DFT results

At the GGA-PBE level, PtGe2 in I4/mmm, tetragonal shows a calculated band gap of 0.0 eV. Experimentally, PtGe2 (Pnnm) has a band gap of 0 eV (metallic, no gap).
According to GGA-PBEsol, In3P2As in Cm, monoclinic (-3% (001) biaxial strain, out-of-plane dimension fixed) has a ⟨dNN⟩ of 2.509 Å, a shortest center-to-vertex distance in the P coordination polyhedron of 2.493 Å and a longest P–X distance (X = first-shell neighbor) of 2.528 Å.
At the GGA-PBE level, W2LaLiO8 in I-4, tetragonal ((001) in-plane biaxial strain of -2%) shows a calculated band gap of 4.0 eV.
At the MS2 level, NbTi2MoS8 in P-6m2 shows a calculated band gap of 0.0 eV.